According to r2SCAN-D4/SMD//B3LYP-D4, H2PO4⁻-mediated Si–O bond scission in the SiO2 model cluster Si(OSiH3)2F-OSiH3 in water (3 further explicit waters, etchant at 1 mol/L, associative path) (remark: this method missed its lab check; the change with temperature is unreliable) has a log10 of the Eyring rate per bond in s⁻¹ (80 °C, 1 mol/L of etchant) of 5.8 and a log10 of the Eyring rate per bond in s⁻¹ (160 °C, 1 mol/L of etchant) of 5.2.